Calculated properties

According to r²SCAN, Fe1 Mn1 Sn4 (I4/mcm) (remark: metallic, and in good metals electrons carry most of the heat) has a Pugh ratio (K/G) of 1.48, a speed of longitudinal sound waves of 4.08 km s⁻¹, a transverse acoustic velocity of 2.43 km s⁻¹, an average speed of sound of 2.69 km s⁻¹, a Debye temperature T_D of 293 K and a minimal lattice thermal conductivity (k_min) of 0.66 W/(m K).
According to r²SCAN, Cu1 Ru2 Y4 (R-3m) (remark: metallic, and in good metals electrons carry most of the heat) has a Pugh ratio (K/G) of 2.74, a speed of longitudinal sound waves of 4.39 km s⁻¹, a transverse acoustic velocity of 2.17 km s⁻¹, an average speed of sound of 2.44 km s⁻¹, a Debye temperature T_D of 258 K and a minimal lattice thermal conductivity (k_min) of 0.61 W/(m K).
According to r²SCAN, Co2 Fe1 Ga2 Ir2 Mn1 (P-4m2) (remark: metallic, and in good metals electrons carry most of the heat) has a Pugh ratio (K/G) of 2.37, a speed of longitudinal sound waves of 5.20 km s⁻¹, a transverse acoustic velocity of 2.70 km s⁻¹, an average speed of sound of 3.02 km s⁻¹, a Debye temperature T_D of 385 K and a minimal lattice thermal conductivity (k_min) of 1.1 W/(m K).
According to r2SCAN+rVV10, Cd1 Mg2 Se5 Zn2 (Imm2) has a Pugh ratio (K/G) of 2.83, a speed of longitudinal sound waves of 4.30 km s⁻¹, a transverse acoustic velocity of 2.11 km s⁻¹, an average speed of sound of 2.37 km s⁻¹, a Debye temperature T_D of 241 K and a minimal lattice thermal conductivity (k_min) of 0.55 W/(m K).
According to r²SCAN, Ba1 Sn2 Sr1 (Cmcm) (remark: metallic, and in good metals electrons carry most of the heat) has a Pugh ratio (K/G) of 1.44, a speed of longitudinal sound waves of 3.48 km s⁻¹, a transverse acoustic velocity of 2.09 km s⁻¹, an average speed of sound of 2.31 km s⁻¹, a Debye temperature T_D of 206 K and a minimal lattice thermal conductivity (k_min) of 0.38 W/(m K).
At the r2SCAN+rVV10 level, K(H2SeO3)(HSeO3) (P21/c) shows a Pugh ratio (K/G) of 1.41, a speed of longitudinal sound waves of 3.67 km s⁻¹, a transverse acoustic velocity of 2.22 km s⁻¹, an average speed of sound of 2.45 km s⁻¹, a Debye temperature T_D of 313 K and a minimal lattice thermal conductivity (k_min) of 0.83 W/(m K).
According to r²SCAN, Mn2VSi (Fm-3m) (remark: metallic, and in good metals electrons carry most of the heat) has a Pugh ratio (K/G) of 1.78, a speed of longitudinal sound waves of 7.97 km s⁻¹, a transverse acoustic velocity of 4.52 km s⁻¹, an average speed of sound of 5.03 km s⁻¹, a Debye temperature T_D of 670 K and a minimal lattice thermal conductivity (k_min) of 1.9 W/(m K).
According to r²SCAN, Bi1 Ca1 Ga2 O6 (R3) has a Pugh ratio (K/G) of 2.14, a speed of longitudinal sound waves of 5.85 km s⁻¹, a transverse acoustic velocity of 3.14 km s⁻¹, an average speed of sound of 3.51 km s⁻¹, a Debye temperature T_D of 462 K and a minimal lattice thermal conductivity (k_min) of 1.3 W/(m K).